First-principles data

clean (100) surface of silicon with buckled dimers in a p(2×2) arrangement, one impact of a neutral 12 eV H atom, incident along the normal, on a line that passes 1.79 Å from Si at the top and 0.84 Å from Si 1.4 Å below the top, slab at 0 K, at the moment of the greatest force on the projectile
functional: r²SCAN molecular dynamics
remark: one trajectory, not a mean
F_net on the projectile: 19.7 eV/Å
projectile distance to the closest silicon atom: 1.07 Å
projectile's kinetic energy: 9.49 eV